First-principles data

CuCd2GaTe2S2 (space group C2); PBEsol+D3 (remark: doubtful: it includes the strain energy of another functional's geometry); energy of mixing from CuCd2GaTe4 and CuCd2GaS4 in the I-42m structure: 19.88 meV/atom
CuCd2GaTe3S (space group Cm); HSE12s (remark: doubtful: it includes the strain energy of another functional's geometry); energy of mixing from CuCd2GaTe4 and CuCd2GaS4 in the I-42m structure: 23.49 meV/atom